crystal & space group & case & method & remark & result \\
\hline
ScYN2 & R3m & - & LDA & doubtful & m_h* (harmonic average over directions) 1.533 m_e \\
B2 RuGa & - & on the lattice of RuAl & GGA-PBE & - & bulk modulus B_0 227 GPa \\